{"formula": "NbMo2CrN4", "sg": "P2/m", "case": "-1.5% biaxial strain in the (100) plane", "xc": "LDA", "net magnetic moment μ [μB/atom]": 0.00}
{"formula": "CuAu-ordered In0.5Ga0.5Sb", "sg": "P-4m2", "case": "+2% biaxial strain in the (001) plane", "xc": "r²SCAN", "V/N [Å³ per atom]": 32.6}
{"formula": "RuCoNi2Si8", "sg": "P2/m", "case": "+2.4% biaxial strain in the (001) plane", "xc": "GGA-PBE", "calculated band gap [eV]": 0.00}
{"formula": "AuAgPdSn", "sg": "P3m1", "xc": "GGA-PBEsol", "remark": "doubtful", "average Fermi velocity [10⁵ m/s]": 7.080}